Computed values

- Si on Hf's site near the interface of monoclinic HfO2(001) on amorphous SiO2, 3.9 Å into the monoclinic HfO2 from interface 1, at a site bonded to 7 O: TASK (remark: one site in one model; a metastable level in HSE06; includes a wider rearrangement of the stack; involves a charge at which the stack's own anions bond to each other; the same calculation in HSE06 missed its lab check) CTL (+2/+1) relative to the m-HfO$_{2}$ VBM 0.90 eV